Calculated properties

Calculations on terbium chromate(V) (TbCrO<sub>4</sub>) (P2<sub>1</sub>/c) with r2SCAN+U yield an energy of formation of -2.75 eV/atom.

Calculations on LiCrSiO<sub>4</sub> (Cmcm) with r2SCAN+U yield an energy of formation of -2.69 eV/atom.

With PBE, we obtain for Co<sub>3</sub>Ni (Pm-3m) an energy of formation of 0.00 eV/atom.

Calculations on vanadium monoxide (VO) (P-62m) with r2SCAN yield an energy of formation of -2.04 eV/atom. In the lab, VO (Fm-3m) shows a formation enthalpy of -420 kJ/mol (298 K).

With r2SCAN, we obtain for Bi<sub>3</sub>ThO<sub>4</sub>F<sub>5</sub> (P4) an energy of formation of -2.63 eV/atom.

Calculations on Sr<sub>2</sub>LuAsO<sub>6</sub> (C2/m) with r2SCAN yield an energy of formation of -2.86 eV/atom.

Calculations on ReGa<sub>2</sub>Ge (P2<sub>1</sub>/c) (non-spin-polarized) with PBE yield an energy of formation of -0.10 eV/atom.

With r2SCAN+U+rVV10, we obtain for cesium tetrachloromanganate(II) (Cs<sub>2</sub>MnCl<sub>4</sub>) (I4/mmm) an energy of formation of -2.07 eV/atom. Experiment gives Cs2MnCl4 (phase not stated) a formation enthalpy of -333.8 kcal/mol (298 K, solution calorimetry).

Calculations on Cu<sub>4</sub>CrBr<sub>7</sub> (F-43m) with r2SCAN+U yield an energy of formation of -0.52 eV/atom.

With r2SCAN+U, we obtain for MgVF<sub>6</sub> (P-1) an energy of formation of -3.34 eV/atom.

Calculations on Cu<sub>2</sub>MgTiO<sub>4</sub> (C2/c) with r2SCAN yield an energy of formation of -2.20 eV/atom.

Calculations on KTe<sub>4</sub> (R-3) with r2SCAN+rVV10 yield an energy of formation of -0.32 eV/atom.

Calculations on Mn<sub>6</sub>AlB<sub>2</sub> (I4/mcm) with r2SCAN yield an energy of formation of -0.11 eV/atom.

With r2SCAN+rVV10, we obtain for HgSnSe<sub>2</sub> (R-3m) an energy of formation of -0.29 eV/atom.

Calculations on Ti<sub>2</sub>Al (P-6m2) with r2SCAN yield an energy of formation of -0.30 eV/atom.

With r2SCAN+rVV10, we obtain for RbNaIrO<sub>4</sub> (C2/c) an energy of formation of -1.27 eV/atom.

With r2SCAN, we obtain for CsCu<sub>3</sub>O<sub>2</sub> (P6<sub>3</sub>/mmc) an energy of formation of -0.81 eV/atom.

With r2SCAN, we obtain for LaPdAu (Pnma) an energy of formation of -0.89 eV/atom.

With r2SCAN, we obtain for Hf<sub>3</sub>SnN (Cmcm) an energy of formation of -1.03 eV/atom.

With r2SCAN, we obtain for sodium lanthanum titanate (NaLaTi<sub>2</sub>O<sub>6</sub>) (Imm2) an energy of formation of -3.31 eV/atom.

Calculations on Si<sub>9</sub>H (R-3m) with PBE yield an energy of formation of 0.01 eV/atom.

Calculations on TlRa2Br5 (I4/mcm) with r2SCAN+rVV10 yield an energy of formation of -2.05 eV/atom.

With r2SCAN, we obtain for CsTlH<sub>2</sub> (Cmcm) an energy of formation of -0.11 eV/atom.

With PBE, we obtain for La2AsTe (R-3m) an energy of formation of -1.64 eV/atom.

Calculations on fergusonite lutetium tantalate (C2/c) with r2SCAN yield an energy of formation of -3.52 eV/atom.

With PBE, we obtain for HfNiPH (Pnma) an energy of formation of -0.68 eV/atom.

Calculations on barium fluoride (BaF<sub>2</sub>) (P2<sub>1</sub>/m) with HSE06 yield an energy of formation of -3.98 eV/atom. Experiment gives BaF2 (Fm-3m) a formation enthalpy of -1200 kJ/mol (298 K).

With r2SCAN, we obtain for FeTh<sub>2</sub>Se<sub>5</sub> (C2/c) an energy of formation of -1.60 eV/atom.

Calculations on lithium gallium sulfide (LiGaS<sub>2</sub>) (P3<sub>1</sub>21) with vdW-DF3-opt2 yield an energy of formation of -1.00 eV/atom.

Calculations on GaTeBr (Pnnm) with r2SCAN+D4 yield an energy of formation of -0.68 eV/atom.

With r2SCAN+U, we obtain for SrCaMn<sub>2</sub>O<sub>6</sub> (P312) an energy of formation of -2.51 eV/atom.

Calculations on Fe<sub>2</sub>Co<sub>4</sub>NiGa<sub>3</sub> (R-3m) with PBEsol yield an energy of formation of -0.25 eV/atom.